crystal  symmetry  system  functional  remark  surface energy per unit area [J/m²]
SrGe2  P-3m1  (11-20) face, 4.1-Å-thick slab  DFT (r2SCAN)  -  0.67
Rh  -  (111) face, 6.6-Å-thick slab  SevenNet-l3i5 (machine-learned potential)  -  1.81
Al2CuCo  Pmn2_1  (100) face, 6.2-Å-thick slab  DFT (PBE)  doubtful: it includes the strain energy of another functional's geometry  1.35
tetragonal Zr2Cu  -  (110) face, 11.3-Å-thick slab  DFT (LDA)  doubtful: it includes the strain energy of another functional's geometry  2.00
Na3Li3Sb2  P3m1  (11-20) surface, 5.1 Å film  PBE+D3  doubtful: it includes the strain energy of another functional's geometry  0.40
L12 Co3Ti  Pm-3m  (111) face, 6.1-Å-thick slab  SevenNet-l3i5 (machine-learned potential)  -  1.77
Cu2SrS2  I4/mmm  (101) face, 10.7-Å-thick slab  DFT (PBEsol)  -  0.65
In3Ni2  P-3m1  (0001) face, 15.7-Å-thick slab  DFT (LDA)  -  1.33
GaZr2  I4/mcm  (100) face, 9.9-Å-thick slab  PET-MAD-S 1.6 (machine-learned potential)  -  2.16
ordered Ge0.5Si0.5O2  I4_1md  (110) face, 8.6-Å-thick slab  DFT (PBEsol)  -  1.10
C54-TiSi2  -  (100) face, 6.0-Å-thick slab  PET-MAD-S 1.6 (machine-learned potential)  -  2.16
ordered Sc0.5In0.5N  R-3m  (10-10) face, 5.6-Å-thick slab  DFT (PBEsol)  -  2.58